DFT results

At the r²SCAN+rVV10 level, V2Nb2O7F5 in Cm shows a formation energy of -2.86 eV per atom.

At the DFT-r2SCAN level, AlNi2Y2 in Immm shows a net magnetization of 0.00 μB per atom.

At the DFT-r2SCAN level, Zn2Mg7Y7La4 in P4mm (NSP calculation) shows a ρ of 4.33 g/cm³, a cohesive energy of the solid of 3.12 eV per atom and a total density of states (TDOS) at EF of 1.14 per eV per atom.

At the r²SCAN+rVV10 level, CdP2 in Pna21 shows a G-modulus of 30 GPa and a Young modulus of 77 GPa.